Calculated properties

formula & case & method & remark & thermodynamic transition level ε(+1/0) relative to the valence band maximum of amorphous InGaZn$_{4}$O$_{7}$ [eV] \\
\hline
a-Al$_{2}$O$_{3}$/a-InGaZn$_{4}$O$_{7}$ interface with a nearby oxygen vacancy & a-Al$_{2}$O$_{3}$ side, 0.2 Å from interface 1, local coordination 1 Al + 1 Ga + 2 Zn & TASK & one site in one model; a metastable level in HSE06; a nearby site is lower; a lower state of another sort isn't counted; not converged with the cell's size; the same calculation in HSE06 missed its lab check & 1.26 \\
a-HfO$_{2}$/a-InGaZn$_{4}$O$_{7}$ interface with a nearby oxygen vacancy & a-InGaZn$_{4}$O$_{7}$ side, 6.6 Å from interface 2, local coordination 1 Ga + 1 In + 2 Zn & TASK & one site in one model; a metastable level in HSE06; the same calculation in HSE06 missed its lab check & 1.06 \\